## Bi₂Sb₂Te₃(11-20) in #166, 10.9 Å slab
MS-B86bl results
vacuum work function: 4.31 eV

## Ir₈Ni₃(1 0 0) in #12, 8.1 Å slab
PBEsol results
D(E) averaged from about 0.2 eV below to about 0.2 eV above EF: 1.446 states/eV per atom